With r2SCAN meta-GGA, we obtain for UGe₃ (space group C2/m, monoclinic) a formation enthalpy of -0.20 eV per atom. In experiments on UGe3 (Pm-3m), the formation enthalpy is -0.276 eV/atom (298 K).